DFT results

* Ga2 Hf1 Mg1 O6 (No. 146), neutral O vacancy (V_O) (site 2 of 2), 40-atom supercell, referenced to the pure elements: GGA-PBEsol defect formation energy 4.92 eV
* Al1 As1 In5 P5 (No. 8), neutral interstitial O (O_i), 36-atom supercell, referenced to the pure elements: SevenNet-l3i5 (machine-learned potential) defect formation energy -2.13 eV
* In5 Te6 (No. 12), neutral interstitial C (C_i), In-rich case, periodic cell with 33 atoms: r²SCAN+SOC (remark: doubtful: it includes the strain energy of another functional's geometry) defect formation energy 3.40 eV
* Al5 Co2 Ni2 Pt1 (No. 99), neutral Pt antisite on the Co site (Pt_Co) (site 2 of 2), 40-atom supercell, referenced to the pure elements: r²SCAN defect formation energy -1.22 eV